r2SCAN meta-GGA predicts that Al5Cu2RuAgNi [Cm] has an electronic DOS in a window of about ±0.4 eV centered on the Fermi energy of 0.332 states/eV per atom. optPBE-vdW predicts that Ta2Hf2MoZr3C4N4 [C2/m] has an electronic DOS in a window of about ±0.4 eV centered on the Fermi energy of 0.321 states/eV per atom. r2SCAN meta-GGA gives InPtSr [P-62m] an electronic DOS in a window of about ±0.2 eV centered on the Fermi energy of 0.515 states/eV per atom. r²SCAN+D3(BJ) gives a neutral Rh-on-Sb antisite defect (5-fold site) in Rh4YLa2Sb3 [P-4m2] (30-atom supercell, elemental reference states) (remark: doubtful: it includes the strain energy of another functional's geometry) a ΔEf of 2.18 eV. As measured, undoped WO3 (P21/c) has a band gap of 2.7 eV (indirect). HSE06 hybrid DFT predicts that a Zr-for-W substitution (site 2 of 2) in monoclinic WO3 [P21/c] (on 1 of 8 sublattice sites) (remark: doubtful: the moment doesn't fit the electron count, so bands are partly filled on this k-mesh) has a calculated largest gap near EF of 2.091 eV, a calculated ε(lowest unoccupied) − ε(highest occupied) of 0.000 eV, a total spin moment per cell of 1 Bohr magnetons and a maximum local spin moment of 0.345 Bohr magnetons. MS2 predicts that ordered Ta0.5Nb0.5FeCoGa [P-4m2] has an electronic DOS in a window of about ±0.4 eV centered on the Fermi energy of 0.450 states/eV per atom, a spin polarisation in the vicinity of the Fermi level of 93.74 % and a maximum local spin moment of 0.832 Bohr magnetons. HSE06 hybrid DFT predicts that a (110)-oriented SnCo2Zr2 surface [Cmmm] (t_film = 11.2 Å) (remark: doubtful: it includes the strain energy of another functional's geometry) has a surface formation energy of 1.90 J/m2. DFT-LDA gives ordered Sr0.5Ca0.5Co2Ga2 [F222] (remark: doubtful: it includes the strain energy of another functional's geometry) a formation energy from the elements of -0.26 eV/atom.